r2SCAN+rVV10 predicts that a surface Ti atom (bonded to 5 N, and to O of the adsorbate; 0.1 Å above the adsorbate-free surface's top heavy atom; one of 2 alike) beside intact adsorbed MoO2Cl2 on bare TiN (100) substrate (adsorbed at an areal density of 0.86/nm²) has a shortest bond length Ti-N of 2.11 Å, a longest bond length Ti-N of 2.26 Å and a bond length Ti-O (to the adsorbate) of 1.92 Å.